DFT results

When ordered Cs₀.₅K₁.₅S (space group P-4m2) is calculated with DFT (r2SCAN), the direction-averaged hole mass m_h (harmonic mean) is 2.305 m_0.
When KGaSSe (space group C2/m) is calculated with SCAN+rVV10 (remark: doubtful), the direction-averaged hole mass m_h (harmonic mean) is 0.477 m_0.
When ordered Ge₀.₂₅Si₀.₇₅ (space group P-4m2) is calculated with DFT (PBEsol) (remark: doubtful: the gap is so narrow that the bands may be inverted), the direction-averaged hole mass m_h (harmonic mean) is 0.186 m_0.
We ran MS2 on Na2HgSiTe4 (space group I-42m) and found that its direction-averaged hole mass m_h (harmonic mean) is 0.911 m_0.